Within r²SCAN+rVV10, a Ga-on-Zn substitution (site 3 of 3) in monoclinic Zn3HgMg2S6 (No. 8) (on 1 of 9 sublattice sites) is found to have a calculated width of the largest electronic gap close to EF of 2.034 eV and a calculated energy gap between occupied and unoccupied states of 0.000 eV.